La on Hf's site next to Nb on Hf's site in monoclinic HfO2 (P21/c) (charge -1, spin 1/2, about C1 symmetry, nucleus: Nb with 7 O at 1.97 to 2.27 Å, part of the defect and with the most spin) was studied in PBEsol on HSE06 geometries, where its spin density integrated over the atom's Voronoi cell equals 0.665 electrons. Within r²SCAN on HSE06 geometries, substitutional manganese on the silicon site in 3C-SiC (3C polytype, charge 0, spin 3/2, about Cs symmetry, nucleus: C with 3 Si at 1.85 to 1.89 Å and 1 Mn at 1.97 Å, 1.97 Å from the atom with the most spin) is found to have a spin density integrated over the atom's Voronoi cell of -0.055 electrons.